- La2O3(0001) (P-3m1)/CuGaSe2(101) (I-42d) heterointerface: r2SCAN+rVV10 with HSE06 band edges hole barrier from the film into the substrate -1.60 eV, electron barrier from the substrate into the film 2.31 eV